Calculated properties

Ti2NiAl (I4/mmm), (100) surface, 6.2 Å film by HSEsol => DOS within ~0.2 eV of E<sub>F</sub> 0.661 states/eV per atom
Ti<sub>5</sub>Ta<sub>3</sub>C<sub>4</sub> (R3m), v<sub>C</sub><sup>0</sup> defect (next to 2 Ta and 4 Ti), 24-atom cell by r2SCAN+SOC => DOS within ~0.4 eV of E<sub>F</sub> 0.645 states/eV per atom
HfTi<sub>3</sub>Ge<sub>2</sub>Si<sub>6</sub> (C2), Sb<sub>Ge</sub> defect (10-fold site), 1 in 6 by DFT-HSE06 (remark: doubtful: it includes the strain energy of another functional's geometry) => substitutional energy 0.65 eV
Ti<sub>2</sub>MoAl<sub>3</sub> (Cmmm) by DFT-PBEsol => elastic Debye temperature θ<sub>D</sub> 515.2 K
PtAu<sub>3</sub>(1 0 0) (I4/mmm), 6.2 Å film by DFT (LDA) => DOS within ~0.2 eV of E<sub>F</sub> 0.448 states/eV per atom
CaRh2GaSi (P4/nmm), (100) surface, 8.2 Å film by r2SCAN+SOC => E<sub>vac</sub> − E<sub>F</sub> 3.91 eV
ScTi<sub>3</sub>Co<sub>8</sub> (R3m) by DFT-HSE06 (remark: doubtful: it includes the strain energy of another functional's geometry) => formation energy per atom 0.28 eV atom⁻¹
Ta3Mo (C2/m), (100) surface, 9.2 Å film by N12 => DOS within ~0.2 eV of E<sub>F</sub> 0.965 states/eV per atom